Calculated properties

[hybrid DFT (HSE06)] Ba2MgAg3Sn4 (space group P-4m2), neutral vacancy on the Ag sublattice (V_Ag) (5-fold site), 30-atom supercell, elemental reference states (remark: doubtful: it includes the strain energy of another functional's geometry): ΔEf = 0.92 eV
[DFT (PBEsol)] Mg2FeGa3 (space group P63/mmc), neutral Mg-on-Ga antisite, 36-atom cell, from the pure elements: ΔEf = 0.78 eV
[PET-MAD-S 1.6 (machine-learned potential)] In2Ga6N7Sb (space group Pm), neutral Li interstitial (Li_i), 32-atom supercell, elemental reference states: ΔEf = -0.26 eV
[DFT (r2SCAN)] YCo3Ga2 (space group P6/mmm), neutral Y vacancy (18-fold site), 36-atom cell, from the pure elements (remark: doubtful): ΔEf = 4.00 eV
[DFT (PBEsol)] Li2MnZrSe4 (space group P2/m), neutral Zr antisite on the Li site (Zr_Li) (site 1 of 2), 32-atom supercell, elemental reference states (remark: not the ground state): ΔEf = -0.05 eV
[PET-OMat-S (machine-learned potential)] Ge2Si3C3 (space group Amm2), neutral vacancy on the C sublattice (V_C) (site 2 of 2), 32-atom supercell, elemental reference states: ΔEf = 1.36 eV
[DFT (PBEsol)] Mn4GeS8 (space group R-3m), neutral N interstitial (N_i), 26-atom supercell, elemental reference states (remark: doubtful): ΔEf = 1.40 eV
[DFT (PBEsol)] Zr2MoCu (space group Fm-3m), neutral H interstitial, 32-atom cell, from the pure elements: ΔEf = -0.36 eV
[DFT (r2SCAN)] SrAgSi (space group P63/mmc), neutral vacancy on the Ag sublattice (V_Ag), 24-atom supercell, elemental reference states: ΔEf = 1.43 eV
[MACE-MPA-0 (machine-learned potential)] Ti2Zn3Al3 (space group Pmmm), neutral vacancy on the Al sublattice (V_Al) (site 2 of 3), 32-atom supercell, elemental reference states: ΔEf = 1.95 eV
[DFT (PBEsol)] Ba2CN2BrI (space group Cm), neutral N-on-Br antisite, 28-atom cell, from the pure elements (remark: doubtful: it relaxed to a cell whose proportions differ from the given one's by over 8%): ΔEf = 6.31 eV
[DFT (PBEsol)] Ag14GaGe (space group Amm2), neutral N interstitial (N_i), 32-atom supercell, elemental reference states: ΔEf = 1.98 eV
[hybrid DFT (HSE06)] Pt3NiCuAl3 (space group R3), neutral Pt-on-Al antisite, 32-atom cell, from the pure elements (remark: doubtful: it includes the strain energy of another functional's geometry): ΔEf = 1.80 eV
[PET-OMat-S (machine-learned potential)] Ti5GeSi2 (space group Ama2), neutral Ti antisite on the Ge site (Ti_Ge), 32-atom supercell, elemental reference states: ΔEf = 2.80 eV
[DFT (r2SCAN)] BaHBr2 (space group P2/m), neutral O interstitial (O_i), 32-atom supercell, elemental reference states: ΔEf = -2.73 eV
[revTPSS] Zn3Al2Te6 (space group R3), neutral Zn self-interstitial (Zn_i), 33-atom supercell, elemental reference states (remark: doubtful: it includes the strain energy of another functional's geometry): ΔEf = 1.22 eV
[DFT (PBEsol)] Sr4Zn3Si (space group Pmm2), neutral vacancy on the Zn sublattice (V_Zn) (site 3 of 3), 32-atom supercell, elemental reference states: ΔEf = 0.67 eV
[BEEF-vdW] ScTaFe4 (space group F-43m), neutral C interstitial (C_i), 24-atom supercell, elemental reference states (remark: doubtful: it includes the strain energy of another functional's geometry): ΔEf = 0.89 eV
[PET-OMat-S (machine-learned potential)] TaNbMoAl9 (space group Fmm2), neutral vacancy on the Al sublattice (V_Al) (next to 8 Al, 2 Mo and 2 Ta), 36-atom supercell, elemental reference states: ΔEf = 1.62 eV
[DFT (r2SCAN)] CuFeCl3Br (space group P1), neutral Fe antisite on the Cu site (Fe_Cu), 24-atom supercell, elemental reference states (remark: doubtful: it includes the strain energy of another functional's geometry): ΔEf = -0.08 eV
[DFT (PBEsol)] Ge2Si2C (space group Cm), neutral C vacancy (site 1 of 2), 50-atom cell, from the pure elements: ΔEf = 0.10 eV
[r2SCAN+rVV10+SOC] Ta8Cr (space group I4/mmm), neutral vacancy on the Ta sublattice (V_Ta) (8-fold site), supercell of 27 atoms, under tantalum-rich conditions: ΔEf = 3.03 eV
[r2SCAN+D3(BJ)+SOC] BaIr (space group P63/mmc), neutral C interstitial, 32-atom cell, Ba-rich (remark: doubtful: it includes the strain energy of another functional's geometry): ΔEf = 0.89 eV
[DFT (r2SCAN)] V7Ru (space group Im-3m), neutral vanadium antisite on the Ru site, supercell of 32 atoms, under ruthenium-rich conditions: ΔEf = 1.51 eV
[DFT (r2SCAN)] BaRh6Ge4 (space group P-6m2), neutral Ge vacancy (10-fold site), 33-atom cell, from the pure elements: ΔEf = 3.15 eV
[DFT (r2SCAN)] Fe3Ni (space group R-3m), neutral vacancy on the Ni sublattice (V_Ni), supercell of 32 atoms, under nickel-rich conditions: ΔEf = 2.11 eV
[DFT (r2SCAN)] La3Au8Al3 (space group P-1), neutral vacancy on the Au sublattice (V_Au) (site 3 of 4), 28-atom supercell, elemental reference states: ΔEf = 1.72 eV
[MS-PBEl] IrPt (space group P4/nmm), neutral Pt vacancy, 32-atom cell, Pt-rich (remark: doubtful: it includes the strain energy of another functional's geometry): ΔEf = 1.54 eV
[OFR2] Y2PtZn3 (space group Pmm2), neutral vacancy on the Zn sublattice (V_Zn) (next to 3 Zn), 24-atom supercell, elemental reference states (remark: doubtful: it includes the strain energy of another functional's geometry): ΔEf = 1.53 eV
[DFT (PBEsol)] ScNi4Cu (space group F-43m), neutral Cu antisite on the Ni site (Cu_Ni), 24-atom supercell, elemental reference states: ΔEf = 0.15 eV
[DFT (LDA)] BeB2C2 (space group Pmmn), neutral Be antisite on the B site (Be_B) (site 3 of 3), 40-atom supercell, elemental reference states (remark: doubtful: it includes the strain energy of another functional's geometry): ΔEf = 2.68 eV
[MACE-MPA-0 (machine-learned potential)] IrCoNi4Al6 (space group I4mm), neutral Ni antisite on the Al site (Ni_Al) (next to 6 Al, 2 Co, 2 Ir and 4 Ni), 24-atom supercell, elemental reference states: ΔEf = 1.25 eV